Computed values

Formula & Space group & Method & Remark & Energy of mixing from Li2BaCaAs2 and Li2BaCaSb2 in the P-3m1 structure [meV/atom] \\
\hline
monoclinic ordered LiBa$_{0.5}$Ca$_{0.5}$Sb$_{0.75}$As$_{0.25}$ & Cm & SCAN+rVV10 & doubtful: it includes the strain energy of another functional's geometry & 11.58 \\
monoclinic ordered LiBa$_{0.5}$Ca$_{0.5}$Sb$_{0.5}$As$_{0.5}$ & C2/m & DFT (LDA) & doubtful: it includes the strain energy of another functional's geometry & 12.94 \\